Simulation summary

At the hybrid DFT (HSE06) level, an ultrathin sheet of Mg2MnI6 in P-31m, No. 162 (1 ML) shows an ionization potential of 6.80 eV.